First-principles data

cubic MnCoRuSn (F-43m) by r²SCAN → volume 14.5 Å³/atom
ZrTa2N4 (Cmcm), (001) surface by r²SCAN → work function 3.63 eV
orthorhombic Co2ZnGa4Ge (Cmm2), (021) surface, non-spin-polarized by r2SCAN+rVV10 → surface energy 1.29 J/m2
calcite-type GaBO3 (R-3c) by r²SCAN → density 4.98 g/cm³, energy above competing phases -28 meV/atom, cohesive energy 5.85 eV/atom
monoclinic PaHfO4 (P2/c) by r²SCAN → density 9.88 g/cm³, energy above competing phases 54 meV/atom, cohesive energy 7.78 eV/atom
monoclinic BiAuSe2 (P2/m) by r2SCAN+rVV10 → energy of formation -0.16 eV/atom
Li2Ta5Ru3Ir3Al2Sn3 (C2), (30-2) surface by r²SCAN → surface energy 2.21 J/m2
orthorhombic Be2TeSe (Pna2_1), Sb-on-Te substitution by the study of a defect in HSE06 (with r2SCAN+rVV10's lattice and size correction) → defect's donor level by HSE06, below the conduction-band bottom 3.17 eV, defect's acceptor level by HSE06, above the valence-band top 0.77 eV, defect's deepest level by HSE06, from the nearer band edge 0.77 eV, peak of the defect's emission, by HSE06 2.31 eV, defect's classical barrier to capture, by HSE06 3.81 eV
tetragonal V3Pd (P4/nmm) by r²SCAN → density 7.77 g/cm³, energy above competing phases 6 meV/atom, cohesive energy 4.69 eV/atom, states at Fermi level 0.88 per eV per atom
trigonal YIr2O6 (P-31m) by HSE06 (remark: the magnetic order is undecided) → largest atomic moment 0.66 μB, magnetisation 0.00 T, lead of parallel spins over the best other order -1 meV per magnetic atom
triclinic Bi24O37 (P1) by r²SCAN → density 8.90 g/cm³, energy above competing phases 18 meV/atom, cohesive energy 3.87 eV/atom
orthorhombic Sc2W5B7 (Cmcm) by r²SCAN → shear modulus 209 GPa, Young's modulus 504 GPa